amorphous InGaZnO4 of low density (4.75 g/cm³), O atom (bonded to 1 In and 2 Ga; 2.98 Å from the defect) at an O vacancy holding one H (charge +1; as H on metal; the missing O was bonded to 1 Ga and 2 Zn; nearest metals Ga at 1.8 Å, Zn at 2.1 Å, Zn at 2.8 Å, In at 3.1 Å and Ga at 3.7 Å)
functional: r2SCAN
remark: such values missed their lab check; a learned potential made the glass
quadrupole coupling C_Q of ¹⁷O: 4.17 MHz
field-gradient asymmetry η: 0.60